## non-crystalline InGaZnO4 formed by cooling at 270 kelvin per picosecond, Zn atom (bonded to 5 O at 1.95 to 2.14 Å), defect-free, quenched sample 7
HSE06 on r²SCAN geometries results
remark: such values missed their lab check; a learned potential made the glass
⁶⁷Zn NMR quadrupolar coupling parameter C_Q: -6.6 MHz